Q: What does r2SCAN give for orthorhombic Co3PtN (space group Cmcm)?
A: The ΔEf is 0.1 eV/atom.

Task: estimate the r2SCAN result for hexagonal V7Ge4 (space group P63/mmc).
Answer: ΔEf -0.3 eV/atom

Task: estimate the r2SCAN result for MgZrN2 (space group R3m).
Answer: ΔEf -1.5 eV/atom

Q: What does r2SCAN give for monoclinic Ca3N4 (space group C2/m)?
A: The ΔEf is -0.7 eV/atom.

Q: What does r²SCAN+rVV10 give for tetragonal Ba3Hf2O7 (space group I4/mmm)?
A: The ΔEf is -3.6 eV/atom.

Task: estimate the r2SCAN result for CsTi2TaS6 (space group P-62m).
Answer: ΔEf -1.6 eV/atom

Q: What does PBEsol give for orthorhombic Rh3InPb2 (space group Cmmm)?
A: The ΔEf is 0.0 eV/atom.

Task: estimate the r2SCAN result for tetragonal FeZn (space group P4/nmm).
Answer: ΔEf 0.0 eV/atom

Q: What does r2SCAN give for half-Heusler MgNiBi (space group F-43m)?
A: The ΔEf is -0.2 eV/atom.

Task: estimate the r²SCAN+rVV10 result for cubic BiCu3Ni4O12 (space group Im-3).
Answer: ΔEf -1.0 eV/atom

Task: estimate the r2SCAN result for tetragonal lithium sulfide (space group P42/mnm).
Answer: ΔEf -1.4 eV/atom
As measured, Li2S (Fm-3m) has a formation enthalpy of -441.4 kJ/mol (298.15 K).

Task: estimate the r²SCAN+rVV10 result for monoclinic tin arsenide (space group C2/m).
Answer: ΔEf -0.1 eV/atom